Q: What does rev-vdW-DF2 give for the solid form of Mg(C7H17N)(C5H5)2 containing the C7H17N moiety (SMILES CC(C)C(N)C(C)C) (molecular crystal, SG C2/c, 4 f.u./primitive cell)?
A: The mean bond length ⟨d(Mg–C)⟩ is 2.435 Å, the mean bond length ⟨d(Mg–N)⟩ is 2.125 Å, the smallest intermolecular C–H separation is 2.29 Å, the nearest H–H distance between neighbouring molecules is 2.16 Å, the smallest intermolecular N–C separation is 3.26 Å and the smallest intermolecular Mg–C separation is 3.83 Å.